plasma-free ALD of Rh on Rh(111) with (ethylcyclopentadienyl)(1,3-cyclohexadiene)Rh(I) pulsed first, O$_{2}$ second and H$_{2}$ third, doses: 10 Pa for 2 s then 100 Pa for 10 s then 100 Pa for 10 s, with 5 s purges, chd: 1,3-cyclohexadiene
functional: a mean-field microkinetic model on rev-vdW-DF2 (worse than guessing on published processes)
remark: this model missed its lab check; the model has no sink for the precursor's carbon, so any that stays limits growth; self-limited growth
net Rh deposition per ALD cycle at 200 °C: 2.6 atoms/nm²
net Rh deposition per ALD cycle at 300 °C: 2.0 atoms/nm²
net Rh deposition per ALD cycle at 400 °C: 1.6 atoms/nm²